Within r²SCAN, the (110) facet of orthorhombic RhNb36Si23 [Pmm2] is found to have a surface energy of 2.23 J/m².
Within r²SCAN, the (10-12) facet of hexagonal Ga3Ti10Sb3 [P-62m] is found to have a surface energy of 1.61 J/m².